DFT results

HZnOF [#62], strained +4.5% in shear between [100] and [010]; optPBE-vdW; energy relative to the unstrained cell 1.782 meV/atom; shear stress 1.263 GPa
ordered CuIn0.5Al0.5S2 [#121], -4.5% strain applied along the [001] axis; PET-OMAD-S (machine-learned potential); energy relative to the unstrained cell 5.499 meV/atom; uniaxial stress, positive in tension -1.993 GPa
ordered Ga0.25Al0.75P0.25As0.75 [#8], (010)-plane biaxial strain: -1.5%, cell clamped out of plane; PBEsol; energy relative to the unstrained cell 5.831 meV/atom; mean in-plane stress, positive in tension -2.895 GPa
Mg3TaN3 [Cmcm], +1% biaxial strain in the (100) plane; r2SCAN; energy relative to the unstrained cell 0.952 meV/atom; mean in-plane stress, positive in tension 1.139 GPa
wurtzite CdSe [P63mc], -1.5% uniaxial strain along [11-20]; bond-order (force field); energy relative to the unstrained cell 1.216 meV/atom; uniaxial stress, positive in tension -0.965 GPa
CaMg5As4 [#164], -4.5% (10-10) biaxial strain; r2SCAN+rVV10; energy relative to the unstrained cell 32.78 meV/atom; mean in-plane stress, positive in tension -5.648 GPa
BN [P-6m2], +1.5% uniaxial strain along [0001], other dimensions held; r2SCAN+rVV10; energy relative to the unstrained cell 0.222 meV/atom; uniaxial stress, positive in tension 0.518 GPa
ordered GaTe0.75Se0.25 [#6], strained +3% in shear between [100] and [010]; r2SCAN+D3(BJ); energy relative to the unstrained cell 2.597 meV/atom; shear stress 0.955 GPa
Sb2S2Se [#166], -2.25% (0001) biaxial strain; LDA (remark: doubtful: it relaxed to a cell whose proportions differ from the given one's by over 8%); energy relative to the unstrained cell 8.168 meV/atom; mean in-plane stress, positive in tension -2.493 GPa
ordered Zn0.5Cd0.5Ga2O4 [#12], strained +3.6% in shear between [001] and [010]; r2SCAN+D3(BJ)-ATM; energy relative to the unstrained cell 2.387 meV/atom; shear stress 1.973 GPa
YInSc2Al2N6 [#8], strained +1.5% in shear between [001] and [010]; PBEsol; energy relative to the unstrained cell 1.230 meV/atom; shear stress 2.385 GPa
K4ZnSb2 [#166], +1% (10-10) biaxial strain; vdW-DF-cx; energy relative to the unstrained cell 0.856 meV/atom; mean in-plane stress, positive in tension 0.319 GPa
ordered Mg0.5Zn0.5Te [#122], (110)-plane biaxial strain: +1%, cell clamped out of plane; r2SCAN; energy relative to the unstrained cell 1.909 meV/atom; mean in-plane stress, positive in tension 0.959 GPa
Ga2Se2Te [#109], +3% (100) biaxial strain; PBEsol; energy relative to the unstrained cell 7.905 meV/atom; mean in-plane stress, positive in tension 1.443 GPa
KYS2 [#166], -1% (11-20) biaxial strain; r2SCAN+D3(BJ)-ATM; energy relative to the unstrained cell 1.678 meV/atom; mean in-plane stress, positive in tension -1.072 GPa
ordered Cd0.5Zn0.5S0.75Se0.25 [#35], +2.4% strain applied along the [010] axis; r2SCAN; energy relative to the unstrained cell 2.659 meV/atom; uniaxial stress, positive in tension 1.527 GPa